Calculated properties

| formula | symmetry | system | functional | remark | result | experiment |
|---|---|---|---|---|---|---|
| GaIn2Sb3 | Imm2 | - | PET-MAD-S 1.6 (machine-learned potential) | - | Debye temperature from elastic constants 210.8 K | - |
| Ga3Pt2 | P-3m1 | - | DFT-PBE | - | ρ0 × λ (∥ c) 27.20 10⁻¹⁶ Ω m² | - |
| zinc-blende SiGe | - | +1.5% biaxial strain parallel to (001), zero out-of-plane strain | GW (G₀W₀@PBE) | - | computed E_gap 0.87 eV | Si0.5Ge0.5 (alloy, amorphous): optical gap 1.43 eV (film, hydrogenated a-Si,Ge:H, about 50 at.% Ge, magnetron sputtered, Tauc plot) |
| V2AgLaO6 | P4/mmm | - | DFT-PBE | - | net spin moment 0.18 μB per atom | - |
| Sb2S3 | C2/m | +1.5% (001) biaxial strain | PBE+D3(BJ) | - | computed smallest valence-to-conduction band gap at the same k-point 0.712 eV | unstrained Sb2S3 (Pnma): smallest direct gap 1.72 eV (single crystal, optical absorption) |
| MoNb3N4 | Pmm2 | +4.5% strain applied along the [010] axis | LAK | - | D(E) averaged from about 0.2 eV below to about 0.2 eV above EF 0.293 states/eV per atom | - |
| L10 PtNi | - | - | DFT (LDA) | - | net spin moment 0.00 μB per atom | PtNi (disordered, Fm-3m): saturation moment per atom 0.25 μB (disordered, vibrating sample magnetometer) |
| Nb2TiHf3N6 | P-3m1 | +1.5% biaxial strain parallel to (0001), zero out-of-plane strain | DFT-PBEsol | - | D(E) averaged from about 0.4 eV below to about 0.4 eV above EF 0.372 states/eV per atom; energy relative to the unstrained structure 9.741 meV atom⁻¹; mean in-plane stress σ∥ (positive = tensile) 9.610 GPa | - |
| Ge4Sn | I-4m2 | - | DFT-r2SCAN | - | volumetric mass density 5.400 g/cm3; mean distance to the closest neighbouring atom 2.526 Å; a 4.142 Å; cell parameter along the c axis 29.35 Å; mean bond length between the Sn site and its 4 nearest neighbours 2.611 Å | - |
| CuO | Cmce | -1.2% (001) biaxial strain | rev-vdW-DF2 | - | D(E) averaged from about 0.2 eV below to about 0.2 eV above EF 0.782 states/eV per atom; energy relative to the unstrained structure 1.933 meV atom⁻¹; mean in-plane stress σ∥ (positive = tensile) -2.252 GPa | - |
| PtSc | Pm-3m | fixed ScRu cell | DFT-PBE | doubtful | D(E) averaged from about 0.2 eV below to about 0.2 eV above EF 0.580 states/eV per atom | - |
| BiCuTi | P6_3/mmc | - | DFT-PBE | - | D(E) averaged from about 0.2 eV below to about 0.2 eV above EF 0.868 states/eV per atom; spin polarisation in the vicinity of the Fermi level 15.80 %; largest local spin magnetic moment μ_spin 0.742 μ_B | - |
| NbS2 | - | sheet | SevenNet-l3i5 (machine-learned potential) | without LO-TO splitting | highest phonon wavenumber at q = 0 (without LO–TO splitting) 359 cm^-1 | - |
| CoSc6Te2 | P-62m | - | DFT-PBEsol | - | D(E) averaged from about 0.2 eV below to about 0.2 eV above EF 1.240 states/eV per atom | - |
| ZnCd2Te3 | Cm | - | DFT-PBE | - | transverse elastic wave velocity in the polycrystal 1.681 km/s; Debye temperature from elastic constants 173.0 K | - |
| Ni3PtGeSi3 | Pm | +1.5% (001) biaxial strain | WC | - | D(E) averaged from about 0.2 eV below to about 0.2 eV above EF 0.268 states/eV per atom | - |
| HfSnO4 | Cmmm | +0.8% biaxial strain in the (010) plane | DFT-PBEsol | - | computed smallest valence-to-conduction band gap at the same k-point 2.149 eV | - |
| Pb2SSe | R-3m | - | PET-OMAD-S (machine-learned potential) | - | ΔEf -0.54 eV per atom | - |
| Nb4Ti4C5 | Cm | +2.4% (001) biaxial strain | DFT-PBE | - | atomic volume 13.2 Å³ per atom | - |
| Li2ClBr | P3m1 | - | DFT-r2SCAN | - | static k value 4.6 | - |
| Cs4HfSnCl12 | R-3m | - | PET-OMat-S (machine-learned potential) | - | atomic volume 34.5 Å³ per atom | - |
| Mn3WO8 | C2/m | - | DFT-PBE | - | net spin moment 0.38 μB per atom | - |
| WSnO5 | Cc | -3% strain applied along the [010] axis | DFT-PBEsol | - | energy relative to the unstrained structure 4.648 meV atom⁻¹; uniaxial tensile stress (negative in compression) -3.920 GPa | - |
| CdZn2Mg3S3Se3 | P31m | +1.2% strain applied along the [0001] axis | PBEsol+U | - | directional harmonic mean hole mass ⟨1/mh*⟩⁻¹ 0.362 m_0 | - |
| Cu4ClI3 | Cm | under +1.8% shear between [001] and [010] | GFN1-xTB (tight binding) | - | directional harmonic mean hole mass ⟨1/mh*⟩⁻¹ 1.298 m_0; energy relative to the unstrained structure 0.441 meV atom⁻¹; τ_shear 0.285 GPa | - |
| Mn | Im-3m | - | SCAN | - | computed E_gap 0.00 eV | Mn (β, P4132): band gap 0 eV (metallic, no gap) |
| WV2TiN4 | Pmm2 | +0.8% (001) biaxial strain | DFT-PBE | - | longest W–neighbour distance in the first coordination sphere 2.133 Å; lattice strain perpendicular to the (001) planes -0.394 % | - |
| VHfCN | R3m | - | DFT-r2SCAN | - | volumetric mass density 10.19 g/cm3; mean distance to the closest neighbouring atom 2.152 Å; a 3.096 Å; cell parameter along the c axis 15.04 Å; mean bond length between the V site and its 6 nearest neighbours 2.140 Å | - |
| GaCoBa2O5 | Ima2 | - | PBE+U | - | atomic volume 15.3 Å³ per atom | - |
| AlGa3SbPAs2 | Pm | -0.75% (001) biaxial strain | PET-MAD-S 1.6+D3(BJ) (machine-learned potential) | - | atomic volume 22.9 Å³ per atom | - |
| beta-NaS | P6_3/mmc | +3% (11-20) biaxial strain | DFT-PBEsol | doubtful | directional harmonic mean hole mass ⟨1/mh*⟩⁻¹ 0.861 m_0 | - |
| WPF | P-6m2 | - | rev-vdW-DF2 | - | D(E) averaged from about 0.2 eV below to about 0.2 eV above EF 0.914 states/eV per atom | - |